Computed values

Crystal; Symmetry; System; Theory; Remark; Result
Zr7P4; P-1; As substituting for P (site 4 of 4), 1 in 16; HSE06; -; average DOS within approximately ±0.4 eV of the Fermi level 0.465 states/eV per atom
HfSe2I2; P-1; -; vdW-DF; doubtful: it includes the strain energy of another functional's geometry; formation energy -1.0 eV/atom
MgVI4; -; sheet; r2SCAN; -; highest spin magnetic moment among all atomic sites 2.805 μ_B
ScNiNO; Pmmm; -; HSE06; -; "computed width of the largest electronic gap close to EF 2.089 eV; computed HOMO-LUMO gap 2.089 eV; highest spin magnetic moment among all atomic sites 1.655 μ_B"